Computed values

| Compound | Symmetry | Case | Method | Result |
|---|---|---|---|---|
| Zr3HfO8 | No. 121 | - | r2SCAN | bulk elastic modulus 194 GPa |
| ZnBe3TeS3 | No. 160 | - | B1WC | mean atomic volume 17.2 Å³ per atom |
| Pd2TeSe6 | P-31m | (0001) surface, 4.8 Å film | MVS | calculated bandgap 0.43 eV |
| ZnCu4Mg5 (110) | No. 123 | 8.8 Å thick | r2SCAN | avg. NN distance r_NN 2.646 Å; film thickness (nucleus to nucleus) 7.545 Å; shortest interatomic distance 2.586 Å |
| CuPd6Nb | No. 123 | iron substitutional on copper (Fe_Cu), 1 of 4 replaced | PBEsol | substitution energy 0.04 eV |
| YLaO4 (010) | No. 8 | 5.9 Å thick | HSE06 | calculated minimum vertical band gap 3.650 eV |
| D019 WIr3 | P63/mmc | (10-10) surface, 19.0 Å film | r2SCAN+D3(BJ)-ATM | surface energy γ 3.47 J/m² |
| NiCo5 | No. 6 | - | rSCAN | net magnetization 1.60 μB per atom |